DFT-HSE06 run on hexagonal Pt2Cu(0001) slab (space group P63/mmc, #194), 13.2 Å thick film finished: theoretical E_gap = 0.00 eV
DFT-HSE06 run on tetragonal ordered Hf2Sn0.5Ge0.5(1 0 1) slab (space group P4/mcc, #124), 4.2 Å thick film finished: theoretical E_gap = 0.00 eV
r2SCAN+SOC run on cubic ZrRhZnIn(1 1 0) slab (space group F-43m, #216), 4.6 Å thick film finished: theoretical E_gap = 0.00 eV
r2SCAN+rVV10 run on rhombohedral ZnInAsTe(11-20) slab (space group R3m, #160), 4.3 Å thick film finished: theoretical E_gap = 1.96 eV
QSGW run on tetragonal titanium orthosilicate (space group I41md, #109) finished: theoretical E_gap = 4.41 eV
DFT-r2SCAN run on orthorhombic tungsten digermanide (space group Fmmm, #69) finished: theoretical E_gap = 0.00 eV
DFT-HSE06 run on cubic Hf6Al2N(1 1 1) slab (space group Fm-3m, #225), 15.0 Å thick film finished: theoretical E_gap = 0.00 eV
DFT-HSE06 run on monoclinic RhMnSe4 (space group P2/m, #10), 2D slab, 2L finished: theoretical E_gap = 0.00 eV